First-principles data

FeB2 in R-3m
functional: PBEsol
enthalpy of formation: -0.22 eV atom⁻¹

orthorhombic GaB₂P₃ in Imm2
functional: HSE06
enthalpy of formation: -0.33 eV atom⁻¹

SrRhCuGe2 in I-4m2
functional: OFR2
remark: doubtful: it includes the strain energy of another functional's geometry
enthalpy of formation: -0.52 eV atom⁻¹

rhombohedral Mg₄SSe₂Te in R3m
functional: vdW-DF-C09
remark: doubtful: it includes the strain energy of another functional's geometry
enthalpy of formation: -1.24 eV atom⁻¹

tetragonal AlTaNi₂ in P4/mmm
functional: r2SCAN
enthalpy of formation: -0.43 eV atom⁻¹

trigonal TiTa₆Nb₂ in P3̄m1
functional: PET-OMat-S (machine-learned potential)
enthalpy of formation: 0.02 eV atom⁻¹

orthorhombic CsLaCdSe₃ in Cmcm
functional: PBEsol
enthalpy of formation: -1.40 eV atom⁻¹

tetragonal BaNiGe₃ in I4mm
functional: RPA@r²SCAN
enthalpy of formation: -0.42 eV atom⁻¹

monoclinic In₈Bi₂AsP₃ in Pm
functional: vdW-DF2
enthalpy of formation: 0.00 eV atom⁻¹

hexagonal MnAl₆Ga₂ in P6̄2m
functional: PBEsol
enthalpy of formation: -0.09 eV atom⁻¹

monoclinic Co₄AsP₃S₄ in Cm
functional: PBEsol
enthalpy of formation: -0.66 eV atom⁻¹

orthorhombic Y₂Fe₃RuGe₄ in C222
functional: PBEsol
enthalpy of formation: -0.56 eV atom⁻¹

rhombohedral Pb₃SnBeTe₅ in R3m
functional: r2SCAN
remark: doubtful: it includes the strain energy of another functional's geometry
enthalpy of formation: -0.27 eV atom⁻¹

pyrite-type PbO₂
functional: r2SCAN
enthalpy of formation: -0.97 eV atom⁻¹
lab value: PbO2 (tetragonal, P42/mnm): formation enthalpy = -277 kJ/mol

Mg3SnSi2O8 in C2/m
functional: BEEF-vdW
remark: doubtful: it includes the strain energy of another functional's geometry
enthalpy of formation: -2.47 eV atom⁻¹

cubic Ta₃Os in Pm3̄n
functional: PET-OMat-S (machine-learned potential)
enthalpy of formation: -0.32 eV atom⁻¹

trigonal HgHfN₂ in P3m1
functional: RPA@r²SCAN
enthalpy of formation: -0.56 eV atom⁻¹

monoclinic V₂GaCl₆ in C2/m
functional: N12
remark: doubtful: it includes the strain energy of another functional's geometry
enthalpy of formation: -0.99 eV atom⁻¹

tetragonal Pb₂IrO₄ in I4/mmm
functional: HSE06
remark: doubtful: it includes the strain energy of another functional's geometry
enthalpy of formation: -0.73 eV atom⁻¹

triclinic Ca₂CrN₃ in P1̄
functional: PBEsol
enthalpy of formation: -1.11 eV atom⁻¹

CrTi2NbN4 in C2/m
functional: BLYP
remark: doubtful: it includes the strain energy of another functional's geometry
enthalpy of formation: -1.32 eV atom⁻¹

Hf2GaAl3 in R-3m
functional: r²SCAN+SOC
enthalpy of formation: -0.51 eV atom⁻¹

trigonal CaMg₂Hf₉N₃ in P3̄m1
functional: r2SCAN
enthalpy of formation: -0.60 eV atom⁻¹

tetragonal CoPtCu₂Al₄ in P4mm
functional: PBEsol
enthalpy of formation: -0.49 eV atom⁻¹

monoclinic WTaSiGe₃ in C2
functional: r²SCAN+rVV10
remark: doubtful: it includes the strain energy of another functional's geometry
enthalpy of formation: -0.01 eV atom⁻¹

hexagonal Mn₄GaC₂As in P6̄m2
functional: LDA
enthalpy of formation: -0.11 eV atom⁻¹

rhombohedral ZrNbFe₃Co in R3m
functional: PBEsol
enthalpy of formation: -0.25 eV atom⁻¹

cubic CsTlRuH₆ in F4̄3m
functional: PBEsol
enthalpy of formation: 0.23 eV atom⁻¹

tetragonal SrCuSeF in P4/nmm
functional: SevenNet-0 (machine-learned potential)
enthalpy of formation: -2.03 eV atom⁻¹

tetragonal BaCaPb in P4/nmm
functional: PET-OMat-S (machine-learned potential)
enthalpy of formation: -0.59 eV atom⁻¹

orthorhombic In₄GaAs₃Sb₂ in Imm2
functional: MACE-MPA-0 (machine-learned potential)
enthalpy of formation: 0.00 eV atom⁻¹

LaIrSbO6 in P-31c
functional: MS-B86bl
remark: doubtful: it includes the strain energy of another functional's geometry
enthalpy of formation: -1.67 eV atom⁻¹